When a regular Si-Si bond near the SiO2/strained-Si0.5Ge0.5(001) interface (lattice-matched in plane to Si) (1.5 Å into the Si0.5Ge0.5 from interface 1, at a site bonded to 1 Ge + 1 O + 2 Si) is calculated with HISS (remark: one site in one model; one charge is only metastable; the same calculation in HSE06 missed its lab check), the (+2/0) charge transition level above the VBM of Si0.5Ge0.5 is -1.04 eV and the (0/-1) charge transition level above the VBM of Si0.5Ge0.5 is 1.23 eV. When the hydrogen interstitial (H_i) in the vicinity of the interface between HfO2/SiO2 and Si0.5Ge0.5(001) coherently strained to silicon (0.6 Å into the amorphous SiO2 from interface 1, the upper (001) face of Si0.5Ge0.5 against SiO2, bonded to 1 Ge + 1 Si at charge +1, bonded to 1 Si at charge -1) is calculated with HISS (remark: one site in one model; its rebonding leaves an atom further out short of a bond; the same calculation in HSE06 missed its lab check), the (0/-1) charge transition level above the VBM of Si0.5Ge0.5 is 0.62 eV. We ran HISS on a Ge vacancy with added 3 H near the interface of pseudomorphic Si0.5Ge0.5 on Si(001) (3.5 Å from interface 1 on the Si0.5Ge0.5 side) (remark: one site in one model; the same calculation in HSE06 missed its lab check) and found that its (0/-1) charge transition level above the VBM of Si0.5Ge0.5 is 0.55 eV.